DFT results

| formula | symmetry | system | theory | density of states within about 0.2 eV of the Fermi level [states/eV per atom] | uniaxial stress, positive in tension [GPa] |
|---|---|---|---|---|---|
| Ta2Ru4CoNi | P4/mmm | -3% uniaxial strain along [001], other dimensions held | DFT-r2SCAN | 0.935 | -11.94 |